First-principles data

LAK on r²SCAN geometries gives an In atom (bonded to 6 O; 2.90 Å from the defect) at interstitial H (charge +1; as a hydroxyl; nearest metals Ga at 2.3 Å, In at 2.8 Å, In at 2.9 Å, In at 3.2 Å and In at 3.3 Å) in reduced-density amorphous InGaZnO4 (ρ = 5.53 g cm⁻³) (remark: such values missed their lab check, which had only other elements; a learned potential made the glass) a ¹¹⁵In C_Q of -95 MHz.